{"formula": "C7H13EuN2O12", "sg": "P-1", "xc": "r²SCAN+rVV10", "elastic constant (C24) [GPa]": 2.9, "elastic constant (C25) [GPa]": 1.3, "elastic constant (C26) [GPa]": -7.6, "elastic constant (C34) [GPa]": 1.6, "elastic constant (C35) [GPa]": 5.2, "elastic constant (C36) [GPa]": -6.0}
{"formula": "Mn3Ta2S8", "sg": "Pbam", "xc": "r2SCAN", "elastic constant (C44) [GPa]": 18.9, "elastic constant (C55) [GPa]": 18.6, "elastic constant (C66) [GPa]": 32.0}